With HSE06 hybrid DFT, we obtain for defect complex of an oxygen vacancy and an added sulfur atom near the a-HfO2/a-In2O3 heterointerface (2.0 Å into the a-HfO2 from interface 1) (remark: one site in one model; a metastable level; includes a wider rearrangement of the stack; this method missed its lab check) a transition level above valence band of amorphous In2O3 (+6/+4) of 2.02 eV.